Crystal, Space group, Case, Method, Remark, Result
EuIrAl4Si2, P4/mmm, "Mn substitutional on Ir, 1 in 4", r²SCAN, -, spin polarization near the Fermi level 42.57 %; highest spin moment of any atom 6.820 μ_B
Ni3GeSi, P-6m2, -, SevenNet-0 (machine-learned potential), -, formation energy per atom -0.41 eV atom⁻¹
Sr2TiSnO6, Fm-3m, -, RPA@r2SCAN, doubtful: the cell and its end members may not have kept one structure, excess enthalpy over a mechanical mixture of Pm-3m SrTiO3 and Pm-3m SrSnO3 -5.031 meV/atom
HfTiSnS6, Cm, "2D sheet, 1 layer", HISS, -, electron effective mass 0.49 m_e
Sc8C2O, C2/m, "(110) surface, 16.8 Å film", DFT-LDA, -, N(E) within ~0.2 eV of EF 1.232 states/eV per atom
CrRh2, P6_3/mmc, -, GGA-PBEsol, without LO-TO splitting, maximum zone-center phonon frequency (no LO-TO splitting) 351 cm⁻¹
YSc2Al3N6, P-3m1, "S substitutional on N (next to 6 Al), 1 in 24", HSE, doubtful: it includes the strain energy of another functional's geometry, energy of substitution 1.22 eV
NbSe2I2, -, "neutral Nb monovacancy in a sheet, 30-atom cell", r²SCAN, -, net spin magnetic moment per cell 1 μ_B; highest spin moment of any atom 0.148 μ_B
Mg5GaSn, P4/mmm, "Zn substitutional on Ga, 1 in 8", r2SCAN+SOC, doubtful, N(E) within ~0.4 eV of EF 0.250 states/eV per atom
Ga3BP4, Amm2, -, r2SCAN+rVV10, -, calculated largest energy gap near the Fermi level 1.084 eV; calculated energy separation between the highest filled and lowest empty states 1.084 eV
Ga3PAs2, Pm, -, GGA-PBEsol, -, bulk modulus K 75 GPa
Ti6PtAu, Pm-3, "Pd substitutional on Au, 1 in 4", r²SCAN, -, N(E) within ~0.4 eV of EF 1.125 states/eV per atom